Crystal  Case  Functional  Electronic energy of the quartet relative to the sextet [eV]
gaseous MoH(CO)  name: carbonylhydridomolybdenum  PBE0-D3(BJ)//ωB97X-D3(BJ)  0.12